First-principles data

(101)-oriented BaMg2Bi2 surface [I4/mmm], film thickness 8.8 Å
functional: HISS
ionisation energy: 4.7 eV

(101)-oriented Ti4Mo surface [I4/m], film thickness 8.7 Å
functional: SCAN+rVV10
remark: doubtful: it includes the strain energy of another functional's geometry
γ_surf: 2.5 J/m^2

Y4PtAl3 [Pmm2], neutral v(Y) center (next to 6 Al and 1 Pt), 32-atom supercell
functional: DFT (r2SCAN)
density of electronic states g(E) within roughly 0.4 eV on either side of the Fermi level: 0.762 states/eV per atom

AlB7Sb8 [Imm2]
functional: DFT (r2SCAN)
hole effective mass (harmonic mean over directions): 0.231 mₑ
energy relative to the composition-weighted average of AlSb and BSb in their P42/mnm forms: 106.8 meV atom⁻¹